Computed values

Task: estimate the transition-state theory on optB88-vdW//r2SCAN+rVV10 result for the reaction Ru(dmbd)(CO)3 → Ru(dmbd)(CO)2* + CO (Ru(dmbd)(CO)3 = tricarbonyl(2,3-dimethylbutadiene)ruthenium) on hydroxylated (-111) surface of monoclinic HfO2 with terminal and bridging OH coverages of 2.3 and 2.3 nm⁻², respectively (1.31 nm² cell, gas at 10 Pa) (remark: r2SCAN+rVV10 missed its lab check on sticking probabilities; with estimated vibrations).
Answer: common logarithm of the net per-site reaction rate in s⁻¹ at 150 °C, competition from other reactions ignored -6.4, common logarithm of the net per-site reaction rate in s⁻¹ at 250 °C, competition from other reactions ignored -5.5, common logarithm of the net per-site reaction rate in s⁻¹ at 350 °C, competition from other reactions ignored -4.8 and common logarithm of the net per-site reaction rate in s⁻¹ at 450 °C, competition from other reactions ignored -4.3

Task: estimate the optB88-vdW//r2SCAN+rVV10 result for the reaction C2H5O* → C2H5* + O* at a full inhibitor layer of ethanol (bound by EtOH → C2H5O* + ½ H2; 6.7 per nm²) on bare TiN(100) slab (1.78 nm² cell) (remark: r2SCAN+rVV10 missed its lab check on layers' densities and losses).
Answer: kinetic barrier 1.90 eV

Task: estimate the RPBE//r2SCAN+rVV10 result for the reaction MoO2(acac)2 → MoO(acac)2* + O* (MoO2(acac)2 = bis(acetylacetonato)dioxomolybdenum) on clean (0001) surface of ruthenium (1.57 nm² cell) (remark: not checked against measurements; other bonds change too).
Answer: energy change of reaction from isolated reactants to adsorbed products 0.27 eV

Task: estimate the transition-state theory on r2SCAN+rVV10 result for the reaction Ru(tmm)(CO)3 → C7H5O3Ru* + H* (by C-H scission; Ru(tmm)(CO)3 = tricarbonyl(trimethylenemethane)ruthenium) at a full inhibitor layer of aniline (bound by aniline → C6H6N* + ½ H2; 2.7 per nm²) on bare W(110) (1.48 nm² cell, gas at 10 Pa) (remark: not checked against measurements; an unconfirmed saddle; with estimated vibrations).
Answer: log10 of the prefactor of the reaction from the adsorbed state in s⁻¹ at 250 °C 10.3 and log10 of the first-order rate constant for reaction of the adsorbed species, in s⁻¹, at 250 °C -1.0

Q: What does optB88-vdW//r2SCAN+rVV10 give for the reaction O-H* + MoF6 → O-MoF5* + HF at a full inhibitor layer of ethanol (bound by EtOH + OH* → C2H5O* + H2O; 5.4 per nm²) on OH-terminated amorphous Al2O3 (7.2 OH nm⁻²) (1.11 nm² cell) (remark: not checked against measurements; from a constrained structure, not a true saddle; one patch of a glass that a learned potential made; the slab has a lower form)?
A: The TS energy on the inhibited surface relative to that on the uninhibited surface, each at its best site is 0.53 eV.

Q: What does optB88-vdW//r2SCAN+rVV10 give for tris(methylcyclopentadienyl)yttrium adsorbed on OH-terminated amorphous SiO2 (4.1 OH nm⁻²) (1.45 nm² cell) (remark: not checked against measurements; one patch of a glass that a learned potential made; the slab has a lower form)?
A: The adsorption energy of the intact molecule, negative when bound is -1.73 eV.

Q: What does r2SCAN+rVV10 give for the reaction [C6H5N]H* + Ru(EtCp)(NC4H4) → [C6H5N]Ru(NC4H4)* + EtCpH (Ru(EtCp)(NC4H4) = (ethylcyclopentadienyl)(pyrrolyl)ruthenium) at a full inhibitor layer of aniline (bound by aniline → C6H6N* + ½ H2; 5.4 per nm²), less one molecule per cell, on bare Cu(111) (1.48 nm² cell) (remark: not checked against measurements; a lower path may exist; from a constrained structure, not a true saddle)?
A: The TS energy relative to separated reactants is 5.31 eV and the reaction barrier from the adsorbed state is 5.91 eV.